First-principles data

Crystal	Space group	Functional	Result
rubidium lithium mercury telluride (RbLiHgTe2)	I-4m2, no. 119	DFT (PBEsol)	mass density 5.845 g/cm3; ⟨dNN⟩ 3.047 Å; a-axis lattice constant 4.549 Å; c-axis lattice parameter 15.05 Å; mean Rb-site bond distance (CN = 8) 3.805 Å
barium thallium phosphide (Ba3Tl2P4)	C2/c, no. 15	hybrid DFT (HSE06)	computed lowest direct band-gap energy E_dir 1.283 eV